First-principles data

With DFT (r2SCAN), we obtain for MgPd8Pt2 (C2/m) a magnetic moment of 0.12 μB per atom.
With DFT (r2SCAN), we obtain for Ti2Ni2IrCuAl2 (P-4m2) a magnetic moment of 0.00 μB per atom.
With DFT (r2SCAN), we obtain for AlSr3Zn3 (C2/m) a magnetic moment of 0.04 μB per atom.
Calculations on Ce3NaSe4 (Pm-3m) with r2SCAN+rVV10 yield a magnetic moment of 0.00 μB per atom.
Calculations on CsMgPuS3 (Cmcm) with r2SCAN+rVV10 yield a magnetic moment of 0.00 μB per atom.
With DFT (r2SCAN), we obtain for L10 CuNi a magnetic moment of 0.18 μB per atom.
Calculations on Ni2P2V (P-3m1) with DFT (r2SCAN) yield a magnetic moment of 0.00 μB per atom.
With r2SCAN+rVV10, we obtain for AgK2S8U3 (Cm) a magnetic moment of 0.36 μB per atom.